{"formula": "Pt(MeCp)Me3 adsorbed on fluorinated rutile TiO2(110), with 5.2 terminal F and 5.2 bridging F per nm²", "case": "undissociated, 0.87 molecules/nm²", "xc": "r2SCAN+rVV10", "remark": "not checked against measurements; the gap nearly closes, so it's sensitive to the cell and method; depends on the slab's thickness; the surface is metastable, as it has a lower form", "adsorption energy (negative if bound) [eV]": -0.93}
{"formula": "breakdown of CHCCH already adsorbed on rhodium (100) into CHC* and CH*", "xc": "rev-vdW-DF2", "remark": "this method missed its lab check", "activation energy (Ea) relative to the adsorbed reactant state [eV]": 0.86}
{"formula": "θ-aluminum(III) oxide", "sg": "C2/m, monoclinic", "case": "V_{Al}–N_{O} pair, charge -1, spin 1/2, on the Al site with 4 O at a mean 1.77 Å and the O site with 3 Al at a mean 1.79 Å, about C1 symmetry, nucleus: O with 4 Al at 1.78 to 2.03 Å, 2.89 Å from the atom with the most spin", "xc": "r2SCAN on HSE06 geometries", "remark": "this charge is never the stable one; in a test radical the isotropic part was over 25% off the all-electron value", "¹⁷O Fermi contact term [MHz]": -5.09, "¹⁷O anisotropic HFCC A_aniso (A∥ = A_iso + 2A_aniso) [MHz]": -1.90}
{"formula": "Mg2/4H-SiC(0001):H (one H on each top-layer Si)", "case": "lowest total energy among the structures sampled, no cluster-surface reaction", "xc": "rev-vdW-DF2", "remark": "the same calculation in r2SCAN+rVV10 missed its lab check", "per-atom dissociation energy of the supported cluster into isolated adatoms [eV]": 0.04, "ΔE for detaching one adatom to infinite separation on the surface [eV]": 0.09, "ΔE per atom relative to bulk metal [eV]": 1.21, "binding energy per atom relative to free atoms (positive = bound) [eV]": 0.17}
{"formula": "Sc on Hf's site near the interface of amorphous HfO2 on amorphous InGaZn4O7", "case": "0.7 Å into the amorphous HfO2 from interface 1, at a site bonded to 5 O", "xc": "HSE06", "remark": "one site in one model; involves a charge at which the stack's own anions bond to each other; this method missed its lab check; includes rebonding", "ΔQ (+1/-1) [amu^½ Å]": 12.9}
{"formula": "solid Cr(C10H12O2)(CO)3 (C10H12O2 has SMILES CC1(c2ccccc2)OCCO1)", "case": "crystalline molecular solid, P-1 symmetry, primitive-cell Z = 2", "xc": "r2SCAN+rVV10//rev-vdW-DF2", "remark": "the same calculation in rev-vdW-DF2 missed its lab check on differences between like compounds", "electronic energy change on sublimation (no vibrational terms) [kJ/mol]": 129.8, "ΔH_sub(298 K) [kJ/mol]": 123.5}
{"formula": "periclase (magnesium monoxide)", "case": "Na_{Mg}–Na_{Mg} pair, ground-state configuration in each charge state", "xc": "HSE06", "remark": "the supercell may bias an open shell's anisotropy; not checked against measurements", "(0/-1) charge transition level above the VBM at -1.5% hydrostatic volume change [eV]": 0.544, "(0/-1) charge transition level above the VBM at +1.5% hydrostatic volume change [eV]": 0.551, "Ev-referenced 0/-1 charge-state transition energy at -2% biaxial strain in the (001) plane, most favourable orientation [eV]": 0.501, "Ev-referenced 0/-1 charge-state transition energy at +2% biaxial strain in the (001) plane, most favourable orientation [eV]": 0.532, "Fermi level above EV at which the stable charge state changes between 0 and -1, for the lowest-energy defect orientation at -1% strain under uniaxial stress along [110] [eV]": 0.547, "Fermi level above EV at which the stable charge state changes between 0 and -1, for the lowest-energy defect orientation at +1% strain under uniaxial stress along [110] [eV]": 0.528}
{"formula": "Ni(tmeda)(C2H5)Cl adsorbed on Al-terminated Ni2Al3(10-11)", "case": "tmeda: tetramethylethylenediamine", "xc": "r2SCAN+rVV10//rev-vdW-DF2", "remark": "the same calculation in rev-vdW-DF2 missed its lab check; a bond is so stretched that an adsorbate may be little more than its pieces; a pose with a barely broken bond is lower; some starts fell apart, so it may be short-lived", "reaction energy of formation from solid nickel and the gases CH4, NH3, HCl and H2 [eV]": 4.47}
{"formula": "hydroxylated hexagonal La2O3(0001), with 10.0 OH per nm²", "case": "reaction O-Ta(NtBu)(NEt2)2* + H2O → O-Ta(NtBu)(NEt2)(OH)* + HNEt2 (co-reactant's ligand exchange; following O-H* + Ta(NtBu)(NEt2)3 → O-Ta(NtBu)(NEt2)2* + HNEt2; the grafted Ta is bonded to one O and one OH of the surface), 1.20 nm² cell", "xc": "transition-state theory on HSE06-D3(BJ)//r2SCAN+rVV10", "remark": "r2SCAN+rVV10 missed its lab check on barriers; the barrier may be largely the molecule's release from another site; the products lie above the transition state", "log10 of the surface reaction rate constant in s⁻¹, starting from the adsorbed state, at 100 °C": 9.2, "log10 of the surface reaction rate constant in s⁻¹, starting from the adsorbed state, at 200 °C": 10.0, "log10 of the surface reaction rate constant in s⁻¹, starting from the adsorbed state, at 300 °C": 10.5, "log10 of the surface reaction rate constant in s⁻¹, starting from the adsorbed state, at 400 °C": 10.9}
{"formula": "Si(110) with a monolayer of H (one on each outermost Si atom)", "case": "etch step Cl2(g) → Cl (on the site's neighbour Si) + Cl (on the site's own Si), with the surface's Si-Si parted (the first reaction of Cl2 near the Si-Si back bond of (*Si)(*SiH)2SiH), in-plane cell area of 1.25 nm²", "xc": "r2SCAN+rVV10", "TS bond distance of the Cl–Cl bond cleaved in the reaction [Å]": 2.29}
{"formula": "the reaction Ir(MeCp)(cod)* + O* → Ir(cyclo[C(CH2)CHCHCHCH])(cod)* + OH* on Ir(111)", "case": "cod: 1,5-cyclooctadiene", "xc": "harmonic transition-state theory on rev-vdW-DF2", "remark": "this method missed its lab check on barriers; an adsorbate's ring lies on the surface, and has nearly left its metal", "log₁₀(k_−1/s⁻¹), reverse step, per site with θ = 1 for each reacting adsorbate, T = 300 °C": -17.1}
{"formula": "the transition state of the gas-phase abstraction BBr3 + GeH3 → BBr2 + GeH3Br", "case": "doublet path", "xc": "ωB97X-D3(BJ)", "breaking B–Br bond length [Å]": 2.39, "B–Br Mayer BO (bond being broken)": 0.49, "r_Ge–Br (forming bond) [Å]": 2.36, "Mayer bond order of the developing germanium–bromine bond": 0.81}
{"formula": "gallium monophosphide", "sg": "F-43m, cubic", "case": "Te_P at the Ga-core Lomer edge dislocation, Burgers vector 1/2⟨110⟩, line along ⟨110⟩, glide plane (001), core structure: 5/7 ring, one defect per 15.4 Å of line", "xc": "r²SCAN", "remark": "this method missed its lab check in Si; includes the potential of a charged line, which depends on the cell; the crystal between the cell's cores is strongly sheared", "defect–dislocation binding energy for q = +1, positive for attraction [eV]": 1.30}
{"formula": "ion-pair production in the gas phase (e + TiCl4(NH3) → NH3⁺ + TiCl4⁻ + e)", "xc": "CCSD(T)//ωB97X-D3(BJ)", "remark": "not checked against measurements; some of this molecule's thresholds have a large triples correction", "0 K thermochemical limit for the reaction [eV]": 8.07}
{"formula": "the reaction Mo(C6H6)2* → Mo(C6H6)* + C6H6* on Mo(321) precovered with 6.6 CO per nm²", "case": "1.67 nm² cell", "xc": "optB88-vdW//rev-vdW-DF2", "remark": "the same calculation in rev-vdW-DF2 missed its lab check on clean surfaces' barriers; the saddle has no imaginary mode on a rigid slab; a lower path may have been missed", "apparent activation barrier, referenced to the gas-phase reactant [eV]": -2.73}
{"formula": "alpha-quartz SiO2", "sg": "P3221", "case": "Al on Si's site next to interstitial Na, charge +1, spin 1/2, about C1 symmetry, nucleus: Si with 4 O at 1.59 to 1.68 Å, 1.68 Å from the atom with the most spin", "xc": "DD-PBE0 on HSE06 geometries", "remark": "HSE06, which gave the structure, may spread the hole too far", "integrated spin magnetization in the atom's Voronoi volume [electrons]": -0.008}
{"formula": "amorphous In-Ga-Zn-O (In:Ga:Zn = 1:2:1)", "case": "O atom (bonded to 2 In and 2 Zn; 3.93 Å from the defect) at interstitial H (charge -1; as a hydroxyl; nearest metals Ga at 2.3 Å, Ga at 2.3 Å, Zn at 2.8 Å, Zn at 3.0 Å and In at 3.0 Å)", "xc": "LAK on r2SCAN geometries", "remark": "such values missed their lab check; a learned potential made the glass; metals trap two of the electrons, and in HSE06 such forms are almost never as stable as charge +1; includes a lasting rearrangement of the glass", "oxygen-17 quadrupolar coupling C_Q [MHz]": 2.27}
{"formula": "pristine AlN (10-10) facet", "case": "surface Al atom (bonded to 3 N, and to C of the adsorbate; 0.2 Å above the adsorbate-free surface's top heavy atom) beside reacted hexafluorobutadiene (split into 3 × F (on Al) and C4F3 (on Al and N)), at a coverage of 1.08/nm²", "xc": "r2SCAN ΔSCF on r2SCAN+rVV10 geometries", "remark": "its lab check passed, but had no case like this; other products may be lower", "Al 2p3/2 relative binding energy (substrate line set to zero) [eV]": 0.40, "ΔBE_initial(Al 2p3/2) vs. substrate peak [eV]": 0.24, "final-state (screening) contribution to the Al 2p3/2 binding energy shift from the substrate line [eV]": 0.16}
{"formula": "hafnium zirconate", "sg": "Pc, monoclinic", "case": "Si_{Hf}–C_{O} pair, polar orthorhombic phase, Hf and Zr in alternate (001) planes, charge +1, spin 1/2, on the O site with 2 Hf and 1 Zr at a mean 2.11 Å, about C1 symmetry, nucleus: Zr with 7 O at 2.02 to 2.87 Å and 1 C at 2.45 Å, 2.45 Å from the atom with the most spin", "xc": "PBEsol on HSE06 geometries", "remark": "the isotropic part is numerically unsure by about 3 MHz; the isotropic part lacks core polarization", "isotropic ⁹¹Zr HFCC [MHz]": 11.4}
{"formula": "the aqueous cleavage of the Ge-Ge bond of GeH2(GeH3)-GeH3 (a cluster model of germanium) by HF2⁻", "case": "1 further explicit water, etchant at 1 mol/L, direct path with no adduct", "xc": "ωB97M-V/SMD//B3LYP-D4", "remark": "this method missed its lab check; with so few waters the separated reactants lie too high, so the etchant seems too reactive", "electronic energy of the pre-reaction complex with respect to the separated reactants [kJ/mol]": -15.8, "electronic energy of the transition state relative to the separated reactants (2 Ge-F bonds form, Ge-Ge breaks and H transfer) [kJ/mol]": 100.1, "electronic energy of the post-reactive complex measured from the reactants at infinite separation [kJ/mol]": -11.4}
{"formula": "iPr-dad adsorbed on Ni/Si-terminated NiSi(010) (axes b < a < c)", "case": "iPr-dad: 1,4-diisopropyl-1,4-diazabutadiene", "xc": "detailed balance with unit sticking on r2SCAN+rVV10//rev-vdW-DF2", "remark": "the same calculation in rev-vdW-DF2 missed its lab check on binding energies", "log10(kd/s⁻¹) for desorption at 200 °C": -19.2, "log10(kd/s⁻¹) for desorption at 300 °C": -12.4, "log10(kd/s⁻¹) for desorption at 400 °C": -7.6}
{"formula": "a single In adatom at a B step (with a triangular microfacet) of Ru(0001)", "xc": "PBEsol", "step-foot site energy referenced to the terrace [eV]": -0.648}
{"formula": "Ge(111) with a monolayer of F (one on each outermost Ge atom)", "case": "etch step H(g) → H (on the site's neighbour Ge), with the surface's Ge-Ge parted (the first reaction of H• near the Ge-Ge back bond of (*Ge)2GeF2; once the site has reacted with 1 F2), in-plane cell area of 1.25 nm²", "xc": "r2SCAN+rVV10", "remark": "an adsorbed atom starts beneath the surface", "change in surface-normal dipole per cell with products adsorbed vs. the pre-reaction surface (outward positive) [e Å]": 0.13}
{"formula": "interstitial H near the interface of SiO2 on Si0.5Ge0.5(001) strained to Si", "case": "1.1 Å into the amorphous SiO2 from interface 2, bonded to 1 O at charge +1, bonded to 1 Si at charge -1", "xc": "r²SCAN", "remark": "one site in one model; its rebonding leaves an atom further out short of a bond; the same calculation in HSE06 missed its lab check", "disproportionation energy U_eff for 2 D^q → D^(q+1) + D^(q−1), q = 0 [eV]": 0.30}